compound  space group  system  functional  strain normal to the (11-20) plane [%]
hexagonal NbB2  -  +1% biaxial strain in the (11-20) plane  DFT (PBEsol)  -0.502
WC-type NbN  -  +2% biaxial strain in the (11-20) plane  DFT (PBEsol)  -1.079
NaNCO  R3m  -1% biaxial strain in the (11-20) plane  r2SCAN meta-GGA  0.957
AlBP2  P3m1  -1% biaxial strain in the (11-20) plane  DFT (PBEsol)  0.506